DFT results

Hf2MnOs3 (space group R-3m)
functional: PET-OMat-S (machine-learned potential)
G_VRH: 66.67 GPa
E_VRH: 181.8 GPa
single-crystal elastic constant C11: 339.6 GPa
single-crystal elastic constant C12: 220.6 GPa
single-crystal elastic constant C13: 146.7 GPa
single-crystal elastic constant C33: 308.6 GPa

CuNi5Al2 (space group I4/mmm)
functional: HSE
formation energy from the elements: -0.38 eV/atom